Calculated properties

| formula | space group | case | theory | total magnetic moment per atom [μ_B/atom] |
|---|---|---|---|---|
| LiCrS2 | C2/m | at 1.5 GPa | mBJ | 0.00 |